Computed values

monoclinic ZrO2 in P21/c, Fe on Zr's site, charge +1, spin 5/2, about C1 symmetry, nucleus: Zr with 7 O at 2.04 to 2.29 Å, 3.15 Å from the atom with the most spin
functional: PBEsol on HSE06 geometries
remark: hardly checked against measurements for such a metal; not a gapped ground state in this method; the isotropic part is numerically unsure by about 3 MHz; the isotropic part lacks core polarization
isotropic component of the ⁹¹Zr hyperfine tensor: -2.79 MHz